Task: estimate the HSE06 result for orthorhombic indium gallium magnesium oxide InGaMgO₄ (space group Imma) (remark: doubtful: it includes the strain energy of another functional's geometry).
Answer: E_f -2.09 eV per atom

Task: estimate the LDA result for orthorhombic barium silver oxide BaAgO₂ (space group Cmcm) (remark: doubtful: it includes the strain energy of another functional's geometry).
Answer: E_f -1.65 eV per atom

Q: What does rVV10 give for orthorhombic ordered Hf₃Te₀.₅Se₁.₅ (space group Amm2)?
A: The E_f is -0.78 eV per atom.

Q: What does PET-OMat-S (machine-learned potential) give for orthorhombic Ga₂Al₂PAs₃ (space group Fmm2)?
A: The E_f is -0.43 eV per atom.

Task: estimate the r²SCAN result for orthorhombic hafnium tantalum vanadium carbide Hf₂TaVC₄ (space group Cmmm).
Answer: E_f -0.82 eV per atom

Q: What does WC give for BaSrTiS4 (space group P21/m) (remark: doubtful: it includes the strain energy of another functional's geometry)?
A: The E_f is -1.85 eV per atom.

Q: What does r2SCAN+rVV10 give for VNiIrPt (space group Pmmm)?
A: The E_f is -0.41 eV per atom.

Q: What does GGA-PBEsol give for Cu2CdGeS3Se (space group Cm)?
A: The E_f is -0.41 eV per atom.

Q: What does GGA-PBEsol give for orthorhombic barium lanthanum gold telluride BaLaAuTe₃ (space group Cmcm)?
A: The E_f is -1.31 eV per atom.

Q: What does GGA-PBEsol give for trigonal B₄N₂PAs (space group P3m1)?
A: The E_f is -0.16 eV per atom.

Task: estimate the HSE06 result for MgCd4S5 (space group I-4).
Answer: E_f -0.94 eV per atom

Task: estimate the HSE06+D3(BJ) result for monoclinic niobium cadmium chloride Nb₂CdCl₆ (space group C2/m).
Answer: E_f -1.24 eV per atom

Task: estimate the TM result for YMg5 (space group P6/mmm).
Answer: E_f 0.00 eV per atom

Q: What does rMS-RPBEl give for tetragonal Mg₂OS (space group I-42d) (remark: doubtful: it includes the strain energy of another functional's geometry)?
A: The E_f is -1.88 eV per atom.

Task: estimate the MACE-MPA-0 (machine-learned potential) result for rhombohedral Al₄N₂PAs (space group R3m).
Answer: E_f -0.72 eV per atom

Q: What does mBEEF give for rhombohedral titanium tin nitride Ti₂SnN (space group R-3m)?
A: The E_f is -1.08 eV per atom.

Q: What does AM05 give for hexagonal SrZn₅ intermetallic (space group P6/mmm)?
A: The E_f is -0.19 eV per atom.

Q: What does HSE06 give for orthorhombic Ga₂Al₄Sb₃As₃ (space group Pmm2) (remark: doubtful: it includes the strain energy of another functional's geometry)?
A: The E_f is -0.38 eV per atom.

Task: estimate the r²SCAN result for monoclinic gallium sesquitelluride (Ga₂Te₃) (space group Cc).
Answer: E_f -0.39 eV per atom
In experiments on Ga2Te3 (α, F-43m), the formation enthalpy is -239 kJ/mol, or -0.495 eV/atom.

Q: What does PET-OMAD-S+D3(BJ) (machine-learned potential) give for SrZnSi2N4 (space group I-4)?
A: The E_f is -1.09 eV per atom.

Q: What does BEEF-vdW give for cubic Ni₂In intermetallic (space group Fd-3m)?
A: The E_f is -0.02 eV per atom.

Q: What does LDA give for RuPt2AuAl2 (space group P-4m2) (remark: doubtful: it includes the strain energy of another functional's geometry)?
A: The E_f is -0.15 eV per atom.

Q: What does RPA@r2SCAN give for hexagonal calcium dihydride (P63/mmc symmetry prior to optimization)?
A: The E_f is -0.56 eV per atom.
Experimentally, CaH2 (Pnma) has a formation enthalpy of -195 kJ/mol (single crystal, 298 K).

Task: estimate the GGA-PBEsol result for Ti3AlN2 (space group P63/mmc).
Answer: E_f -1.51 eV per atom